According to PET-OMat-S (machine-learned potential), AlPdCu5La2 in #8 (remark: doubtful: the cell and its end members may not have kept one structure) has an energy of mixing from La2Pd6Al and La2Cu6Al in the P-3m1 structure of 5.815 meV/atom.